With LAK with a full core hole on r2SCAN geometries, we obtain for an O atom (neighbours Zn at 1.97 Å (which has 3 O), Zn at 1.98 Å (4 O), Zn at 1.98 Å (3 O), Zn at 1.98 Å (4 O); 2.65 Å from the defect) at an O vacancy (charge 0; the missing O was bonded to 4 Zn; nearest metals Zn at 1.5 Å, Zn at 1.8 Å, Zn at 1.9 Å, Zn at 2.5 Å and Zn at 3.3 Å) in amorphous ternary oxide containing gallium and zinc in a mole ratio of 1 to 5 (1 eV broadening, energy scale calibrated to ZnO's measured peak) (remark: such values missed their lab check; a learned potential made the glass) a X-ray absorption onset E_onset at the O K edge (0.25 Mb criterion) of 531.61 eV, a center of mass of the O K-edge XAS spectrum between 528 and 548 eV of 538.82 eV, a location of the 1st of 3 maxima in the O K-edge absorption cross-section of 533.1 eV, an energy of the 2nd of 3 maxima in the oxygen K-edge X-ray absorption spectrum of 538.0 eV and an O K-edge absorption peak energy (3rd of 3 peaks) of 542.9 eV.
Calculations on an O atom (of a hydroxyl; neighbours In at 2.19 Å (which has 5 O), In at 2.27 Å (6 O), In at 2.29 Å (6 O); H at 0.987 Å; 0.99 Å from the defect) at interstitial H (charge +1; as a hydroxyl; nearest metals In at 2.6 Å, In at 2.7 Å, In at 2.8 Å, Zn at 3.0 Å and In at 3.1 Å) in amorphous ternary oxide containing indium and zinc in a mole ratio of 1 to 1 (1 eV broadening, energy scale calibrated to ZnO's measured peak) with r2SCAN with a full core hole (remark: such values missed their lab check; a learned potential made the glass) yield a X-ray absorption onset E_onset at the O K edge (0.25 Mb criterion) of 533.04 eV, a center of mass of the O K-edge XAS spectrum between 528 and 548 eV of 539.41 eV, a location of the 1st of 3 maxima in the O K-edge absorption cross-section of 534.6 eV, an energy of the 2nd of 3 maxima in the oxygen K-edge X-ray absorption spectrum of 536.8 eV and an O K-edge absorption peak energy (3rd of 3 peaks) of 540.7 eV.